First-principles data

Calculations on TaNS [R-3m] with LDA (remark: doubtful: it includes the strain energy of another functional's geometry) yield a ΔE_f of -1.30 eV per atom.
With PBEsol, we obtain for Be2Si2Bi3Sb [C2] a compression modulus of 54 GPa.
With r²SCAN+SOC, we obtain for Ta2V3 [Fmmm] (at 12 GPa) a volume of 14.4 A^3/atom.
Calculations on Nb4S3Se5 [P3m1] with GFN1-xTB (tight binding) (remark: doubtful: it relaxed to a cell whose proportions differ from the given one's by over 8%) yield a density of states within about 0.4 eV of the Fermi energy of 1.113 states/eV per atom.
With RPA@r²SCAN, we obtain for MoAl [Pm-3m] a ΔE_f of 0.09 eV per atom.
Calculations on TiRh4Zn2Mg [P4/mmm] with PBEsol+DMFT yield a largest long-lived d-shell local moment in the paramagnetic state of 0.071 μB, an instantaneous d-shell moment (maximum over sites) of 1.535 μB and a quasiparticle mass renormalisation of 1.116.
With r2SCAN, we obtain for ordered AuCd0.5Zn1.5Al0.5Ga0.5S4 [P1] a lowest q = 0 optical phonon frequency ν_opt (minus sign if imaginary) of 30.22 1/cm, a mean electronic dielectric constant ε_∞ of 6.014 and a long-wavelength index of refraction (isotropic average) of 2.452.
Calculations on CrIr [Pmma] with r2SCAN yield a density of states within about 0.2 eV of the Fermi energy of 0.843 states/eV per atom and an average band velocity magnitude at E_F of 3.970 10⁵ m/s.